formula	space group	case	theory	remark	ΔE_sub [eV]
La-Ag-Cu compound La2AgCu	Pmn2_1	Pt_{Ag}, 1 in 8	SG4	doubtful: it includes the strain energy of another functional's geometry	-1.93
V2PdAuS4	P-3m1	Mn substituting for V, 1 in 8	PET-OMat-S (machine-learned potential)	-	1.32
magnesium bismuth oxide (MgBi2O6)	P4_2/mnm	Au_{Bi}, 1 in 8	r2SCAN+rVV10	-	3.99
W-Mo-Cr compound WMo2Cr	P4mm	Ta_{W}, 1 in 8	PBEsol	-	-0.46
SiN2	Pa-3	V substituting for Si, 1 in 16	r2SCAN+rVV10	doubtful: it includes the strain energy of another functional's geometry	2.52
TaS2H	R3m	I_{S} (site 1 of 2), 1 in 14	PET-OMat-S (machine-learned potential)	doubtful: it includes the strain energy of another functional's geometry	0.71
Sc4AsSb3	Cmmm	Sn substituting for Sb (site 2 of 2), 1 in 12	r2SCAN+D3(BJ)	doubtful: it includes the strain energy of another functional's geometry	1.33
La5Ni2Al	Fmmm	Fe substituting for Ni, 1 in 8	HSE06	doubtful: a missing or small moment may come from starting with too little spin, or none	2.37
Nb4SiC2	Cmcm	In_{Si}, 1 in 6	BEEF-vdW	doubtful: it includes the strain energy of another functional's geometry	2.46
Ca-Sc-Zn compound CaScZn4	F-43m	Ag_{Zn}, 1 in 16	r²SCAN	-	0.21
Rb2Cu2TiS4	P42/mcm	Cd substituting for Cu, 1 in 8	r2SCAN+rVV10	-	1.24
BaSi2 (barium disilicide)	P6/mmm	Mg_{Si}, 1 in 24	PET-OMAD-S (machine-learned potential)	-	-0.06
CsRb3Zn2Sn2	Pm	Li substituting for Zn, 1 in 8	PBEsol	-	0.19
2H-tungsten disulphide	P6_3/mmc	Sn_{S}, 1 in 16	r2SCAN+D3(BJ)	-	3.75
AlSBr	C2/m	Mg_{Al}, 1 in 12	HSE06+D3(BJ)	doubtful: it includes the strain energy of another functional's geometry	1.16
Sc2Ge3S3Te3	R3m	Mn_{Sc} (3-fold site), 1 in 6	MACE-MPA-0 (machine-learned potential)	doubtful: it includes the strain energy of another functional's geometry	2.59